Simulation summary

Task: estimate the r2SCAN+D3(BJ) result for a sheet of CdCl2 in P-4m2 (2 layers).
Answer: IP 8.25 eV

Task: estimate the optB88-vdW result for a two-dimensional crystal of ZrSnS₂Se₂ in Pm (N = 2 layers).
Answer: density of states N(E) averaged over approximately EF ± 0.2 eV 0.179 states/eV per atom

Q: What does PBEsol+D3(BJ) give for ordered Sn₀.₂₅Ge₀.₅Si₀.₂₅O₂ in Cmm2?
A: The calculated largest energy gap near the Fermi level is 1.740 eV and the calculated gap between the highest occupied and lowest unoccupied levels is 1.740 eV.

Q: What does PBE give for the (111) surface of Fe in Fm3̄m (7.9 Å slab) (remark: doubtful)?
A: The E_vac − EF is 5.11 eV.
Experiment gives Fe (bcc, Im-3m) a work function of 4.81 eV (single crystal, (111) face, photoemission).